Computed values

a rhodium adatom on palladium (100) was studied in transition-state theory on PBEsol (remark: the same calculation in r2SCAN+rVV10 missed its lab check on barriers; the prefactor is assumed, and may be tenfold off), where its adatom-surface atom exchange rate per path at 25 °C equals 60 s⁻¹, its adatom-surface atom exchange rate per path at 100 °C equals 8600 s⁻¹, its adatom-surface atom exchange rate per path at 250 °C equals 2.5e+06 s⁻¹ and its adatom-surface atom exchange rate per path at 400 °C equals 5.7e+07 s⁻¹.